formula & system & functional & remark & (+1/-1) defect level below the bottom of the conduction band [eV] \\
\hline
single N-for-O substitution in amorphous-phase InGaZnO$_{4}$ & O site, d(O–Zn) = 1.92, 1.95, 2.22 Å and d(O–In) = 2.09 Å in the defect-free cell & HSE06 (relaxed in HSE06) & a learned potential made the glass; not checked against measurements, and a related check on crystals missed; the RPA puts such levels lower in energy; one site in one model & 0.79 \\